Within r²SCAN+rVV10, Cu3Sn [Pmmn] (remark: doubtful: it includes the strain energy of another functional's geometry) is found to have an energy of formation of 0.0 eV per atom. Experiment gives it a formation enthalpy of -32.8 kJ/mol, or -0.085 eV/atom (orthorhombic Cu3Ti type).

ordered Si₀.₅Ge₀.₅O₂ [P6₃mc] was studied in PBEsol, where its energy of formation equals -2.2 eV per atom.